Calculated properties

crystal	space group	functional	atomic volume [A^3/atom]
KCs₃H₄	Pm3̄m	MS1	32